DFT results

r2SCAN+D3(BJ) predicts that Nb2TaMo5W [Cm] (remark: doubtful: it includes the strain energy of another functional's geometry) has an energy of mixing from Nb2TaW6 and Nb2TaMo6 in the C2/m structure of -4.075 meV/atom.